Calculated properties

Ta substituting for Ga in zinc-blende GaSb in F-43m (3.7% Ta) was studied in MS0 (remark: doubtful: the moment doesn't fit the electron count, so bands are partly filled on this k-mesh), where its computed E_LUMO − E_HOMO equals 0.000 eV.
CuInO3 in R3m was studied in r2SCAN+D4, where its atomic volume equals 11.2 Å³/atom.
Within OFR2, tetragonal NbVRh2In in I4mm, tetragonal (remark: doubtful: the average over energy may be far from the value at the Fermi level itself, and can even change the other way) is found to have a DOS within ~0.4 eV of EF of 0.794 states/eV per atom.
Within LDA, the hexagonal YCuPb(10-10) surface in P63mc, hexagonal (15.8 Å film) is found to have a work function Φ of 4.64 eV.
A neutral carbon-site vacancy (VC) in cubic MgCo6GaC2 in Fm-3m, cubic (40-atom cell) was studied in PBEsol+DMFT, where its largest screened d-shell local moment in the paramagnetic phase equals 0.542 Bohr magnetons and its maximum equal-time d-shell moment equals 1.523 Bohr magnetons.
Neutral interstitial oxygen (O_i) in tetragonal PtCu8 in I4/mmm, tetragonal (27-atom cell) was studied in r2SCAN, where its DOS within ~0.4 eV of EF equals 0.299 states/eV per atom.
Within PBEsol, the tetragonal Ti4NbGa3(100) surface in I4/mcm, tetragonal (10.1 Å film) is found to have a DOS within ~0.2 eV of EF of 1.114 states/eV per atom, a spin polarization near the Fermi level of 0.82 % and a largest local magnetic moment (spin contribution) of 0.408 Bohr magnetons.
Within PBEsol, tetragonal CaMgLa2 in P4/mmm, tetragonal is found to have a single-crystal elastic constant C13 of 24.10 GPa, a single-crystal elastic constant C33 of 27.22 GPa, a single-crystal elastic constant C44 of 28.35 GPa, a Poisson's ratio (Hill) of 0.268, a longitudinal sound velocity vl (polycrystalline) of 3.350 km/s and a transverse wave speed cT in a polycrystalline solid of 1.886 km/s.
the tetragonal FeGaAl(100) surface in I4mm, tetragonal (12.1 Å film) was studied in PBEsol (remark: doubtful), where its surface energy σ equals 2.27 J/m2.
A neutral W vacancy (site 2 of 3) in Ta2W3S9Se in R3m (45-atom cell, from the pure elements) was studied in HSE06 (remark: doubtful: it includes the strain energy of another functional's geometry), where its ΔEf equals 6.11 eV.
Within HSE06, a molybdenum substitutional on rhenium (MoRe) in cubic NaReF6 in Fm-3m, cubic (1 in 4) is found to have a cell spin magnetic moment of 7 Bohr magnetons and a largest local magnetic moment (spin contribution) of 1.719 Bohr magnetons.
Within r2SCAN, Ba2Mg3Al in R-3m is found to have a unit cell dimension a of 6.418 Å and a c-axis lattice parameter of 15.87 Å.
Within HSE06, a neutral nitrogen-site vacancy (VN) in orthorhombic Ca2AgN in Cmcm, orthorhombic (32-atom cell, from the pure elements) (remark: doubtful: it includes the strain energy of another functional's geometry) is found to have a ΔEf of 1.60 eV.
Within r2SCAN, the triclinic MgTiO3(001) surface in P-1, triclinic (10.1 Å film) is found to have a computed smallest valence-to-conduction band gap at the same k-point of 3.926 eV. Experimentally, bulk MgTiO3 (R-3) has a band gap of 3.7 eV (298 K).
Within LDA, monoclinic Pd3Ag8 in C2/m, monoclinic is found to have a computed energy band gap of 0.00 eV.
A cobalt substitutional on palladium (CoPd) in monoclinic MnFe3PdNi in Pm, monoclinic (1 in 6) was studied in PBEsol (remark: doubtful), where its substitution energy equals -0.16 eV.
Within r2SCAN, Ga substituting for Ge in Cr3Ge in Pm-3n (1 in 8) is found to have a substitution energy of 0.22 eV.
hexagonal Mg3Ru2PtSn3 in P-62m, hexagonal was studied in PBEsol (remark: doubtful), where its DOS within ~0.2 eV of EF equals 0.483 states/eV per atom.
A neutral C vacancy (next to 3 Hf and 3 Mo) in Hf2Mo2C3 in P-1 (35-atom cell) was studied in r2SCAN, where its DOS within ~0.4 eV of EF equals 0.404 states/eV per atom.
Within HISS, the (110) surface of Rh2NiGe in Fm-3m (8.3 Å film) (remark: doubtful: it includes the strain energy of another functional's geometry) is found to have a surface energy σ of 0.76 J/m2.
tetragonal MgHfZrPd in P4mm, tetragonal was studied in HISS, where its DOS within ~0.2 eV of EF equals 0.410 states/eV per atom and its mean carrier speed at the Fermi energy equals 6.200 10⁵ m/s.
Within r2SCAN, the (11-20) surface of NiAgBi2 in P-3m1 (12.9 Å film) is found to have a work function Φ of 4.38 eV.
Within SG4, a neutral barium-site vacancy (VBa) (next to 12 Ba and 2 Ca) in tetragonal ordered Ba0.75Ca0.25 in P4/mmm, tetragonal (32-atom cell, Ca-rich) (remark: doubtful: it includes the strain energy of another functional's geometry) is found to have a ΔEf of 1.13 eV.
the rhombohedral NaHS(11-20) surface in R3m, rhombohedral (19.9 Å film) was studied in HSE06, where its film thickness t from the outermost nuclear positions equals 19.07 Å and its shortest interatomic distance d_min equals 1.345 Å.